Simulation summary

Ir2PdGa3 [P4/mmm], (110) surface, 8.2 Å film by HISS (remark: doubtful) => electronic density of states near the Fermi level (within about 0.2 eV) 0.411 states/eV per atom
Bi2AgF8 [No. 12], (110) surface plane, 10.5 Å thin film by DFT-LDA => electronic density of states near the Fermi level (within about 0.2 eV) 0.279 states/eV per atom
molybdenum diphosphide [No. 36], (100) surface plane, 4.7 Å thin film by hybrid DFT (HSE06) => electronic density of states near the Fermi level (within about 0.2 eV) 0.422 states/eV per atom
In2Au2La [No. 139], (100) surface plane, 4.4 Å thin film by DFT (PBEsol) => electronic density of states near the Fermi level (within about 0.2 eV) 1.210 states/eV per atom
potassium silver trifluoride [No. 62], (100) surface plane, 9.2 Å thin film by HISS => electronic density of states near the Fermi level (within about 0.2 eV) 0.168 states/eV per atom
Ga2Zn2Au7 [No. 44], (010) surface plane, 6.2 Å thin film by hybrid DFT (HSE06) => electronic density of states near the Fermi level (within about 0.2 eV) 0.231 states/eV per atom
Sc2S [No. 129], (101) surface plane, 10.1 Å thin film by DFT-LDA => electronic density of states near the Fermi level (within about 0.2 eV) 1.052 states/eV per atom
MoTiZr2Se8 [No. 12], two-dimensional structure, 2L by OFR2 => electronic density of states near the Fermi level (within about 0.2 eV) 0.522 states/eV per atom
In3Ni7 [No. 12], (010) surface plane, 5.7 Å thin film by hybrid DFT (HSE06) => electronic density of states near the Fermi level (within about 0.2 eV) 0.467 states/eV per atom
ordered RuGe0.2Si0.8 [No. 123], (110) surface plane, 4.1 Å thin film by AM05 => electronic density of states near the Fermi level (within about 0.2 eV) 0.765 states/eV per atom
Ti2Zr2CN3 [No. 160] by MGGAC => electronic density of states near the Fermi level (within about 0.2 eV) 0.327 states/eV per atom
Ni3RhSi2 [No. 26], (010) surface plane, 20.7 Å thin film by r2SCAN+rVV10 => electronic density of states near the Fermi level (within about 0.2 eV) 0.284 states/eV per atom
Ru2RhAl3 [P4/mmm], (110) surface, 4.2 Å film by HISS+SOC => electronic density of states near the Fermi level (within about 0.2 eV) 0.406 states/eV per atom
Ba2As [No. 139], (100) surface plane, 9.8 Å thin film by optB88-vdW => electronic density of states near the Fermi level (within about 0.2 eV) 0.673 states/eV per atom
SnIn2Ag2 [No. 127], (100) surface plane, 16.4 Å thin film by optB86b-vdW (remark: doubtful) => electronic density of states near the Fermi level (within about 0.2 eV) 0.371 states/eV per atom
AlAuNb [No. 187], (11-20) surface plane, 6.6 Å thin film by hybrid DFT (HSE06) => electronic density of states near the Fermi level (within about 0.2 eV) 0.551 states/eV per atom